Computed values

Within DFT-PBEsol, Ga3InP4 [P3m1] (-2.4% biaxial strain parallel to (10-10)) is found to have an energy relative to the unstrained cell of 13.38 meV/atom and a mean in-plane stress, positive in tension of -4.279 GPa. Within DFT (r2SCAN), LuY2LaO6 [P3m1] (-1.5% equibiaxial strain in (0001), other strain components zero) is found to have an energy relative to the unstrained cell of 7.931 meV/atom and a mean in-plane stress, positive in tension of -6.255 GPa.